Q: What does r2SCAN+U give for Y2AlCrO6 (P21/c)?
A: The shear elastic modulus is 114 GPa, the elastic modulus is 289 GPa, the Poisson ratio is 0.27, the density is 5.53 g/cm^3, the inverse volume compressibility is 209 GPa and the universal elastic anisotropy index is 0.14.

Task: estimate the r2SCAN result for orthorhombic In2Mg5 (Ibam, No. 72).
Answer: shear elastic modulus 20.7 GPa, elastic modulus 53.8 GPa, Poisson ratio 0.30, density 3.64 g/cm^3, inverse volume compressibility 44.8 GPa and universal elastic anisotropy index 0.30

Task: estimate the r2SCAN result for cubic LiK7Si8 (Pa-3, No. 205).
Answer: shear elastic modulus 10.1 GPa, elastic modulus 25.8 GPa, Poisson ratio 0.28, density 1.72 g/cm^3, inverse volume compressibility 19.3 GPa and universal elastic anisotropy index 0.03

Task: estimate the r2SCAN result for YCu2GaGe (P4/nmm).
Answer: shear elastic modulus 58.2 GPa, elastic modulus 148 GPa, Poisson ratio 0.28, density 7.16 g/cm^3, inverse volume compressibility 110 GPa and universal elastic anisotropy index 0.27

Q: What does r2SCAN give for Ti3Cu2O (P4132)?
A: The shear elastic modulus is 90.5 GPa, the elastic modulus is 229 GPa, the Poisson ratio is 0.27, the density is 6.32 g/cm^3, the inverse volume compressibility is 164 GPa and the universal elastic anisotropy index is 0.17.

Task: estimate the r2SCAN result for hexagonal PdNiLa2As2 (P-6m2, No. 187).
Answer: shear elastic modulus 41.2 GPa, elastic modulus 109 GPa, Poisson ratio 0.32, density 7.60 g/cm^3, inverse volume compressibility 98.0 GPa and universal elastic anisotropy index 0.10

Q: What does r2SCAN give for LaYSb2O8 (I-4)?
A: The shear elastic modulus is 40.5 GPa, the elastic modulus is 110 GPa, the Poisson ratio is 0.36, the density is 6.16 g/cm^3, the inverse volume compressibility is 129 GPa and the universal elastic anisotropy index is 2.4.

Experimentally, Pb3TeO4I2 (tetragonal) has a density of 7.73 g/cm³ (powder, X-ray density).
Q: What does r2SCAN give for orthorhombic Pb3TeO4I2 (Amm2, No. 38)?
A: The shear elastic modulus is 23.1 GPa, the elastic modulus is 59.0 GPa, the Poisson ratio is 0.28, the density is 7.79 g/cm^3, the inverse volume compressibility is 40.9 GPa and the universal elastic anisotropy index is 0.70.

Q: What does r2SCAN give for orthorhombic Zn2AuMg8 (Immm, No. 71)?
A: The shear elastic modulus is 27.0 GPa, the elastic modulus is 69.2 GPa, the Poisson ratio is 0.28, the density is 4.04 g/cm^3, the inverse volume compressibility is 52.5 GPa and the universal elastic anisotropy index is 3.4.

Q: What does r2SCAN give for BaAg2 (P6/mmm)?
A: The shear elastic modulus is 16.3 GPa, the elastic modulus is 42.5 GPa, the Poisson ratio is 0.31, the density is 6.57 g/cm^3, the inverse volume compressibility is 34.4 GPa and the universal elastic anisotropy index is 0.32.

Q: What does r2SCAN give for orthorhombic HgCu2GeSe2S2 (Fmm2, No. 42)?
A: The shear elastic modulus is 26.0 GPa, the elastic modulus is 69.3 GPa, the Poisson ratio is 0.33, the density is 6.00 g/cm^3, the inverse volume compressibility is 68.7 GPa and the universal elastic anisotropy index is 0.89.

Q: What does r2SCAN+rVV10 give for monoclinic Ba3Si2As4 (C2/c, No. 15)?
A: The shear elastic modulus is 25.8 GPa, the elastic modulus is 64.5 GPa, the Poisson ratio is 0.25, the density is 4.69 g/cm^3, the inverse volume compressibility is 43.1 GPa and the universal elastic anisotropy index is 0.87.